Calculated properties

formula, symmetry, case, theory, remark, result
zinc(II) oxide (ZnO), -, sodium atom occupying a zinc lattice site paired with a sodium atom occupying a zinc lattice site, HSE06 hybrid DFT, a level of Na_Zn may be missing, "binding energy (Na_Zn′ + Na_Zn′ + h⁺ -> (Na_Zn–Na_Zn)′, energy cost of separating the pair) 0.47 eV; binding energy (Na_Zn′ + Na_Zn′ -> (Na_Zn–Na_Zn)′′, energy cost of separating the pair) -0.57 eV"
CsMgH3, R-3m, "Cs vacancy, site 3a at 0 0 0, in equilibrium with the phases into which the crystal would decompose", r2SCAN with HSE06 band edges, further charges may be stable, ΔH_f (E_F = E_VBM + E_g/2) 2.19 eV
Ba₄SeS₃, Cmmm, "selenium-on-sulfur antisite, Wyckoff position 4e at (0.25, 0.25, 0)", r2SCAN+rVV10 with HSE06 band edges, -, no. of unpaired electrons for defect charge +1 1; no. of unpaired electrons for defect charge 0 0.00
scandium trialuminide (ScAl₃), R3̄m, "neutral missing scandium atom, Wyckoff position 3a at (0, 0, 0), Sc-rich limit", r2SCAN meta-GGA, -, formation energy before relaxation 2.55 eV; change in total magnetization 0.0 Bohr magnetons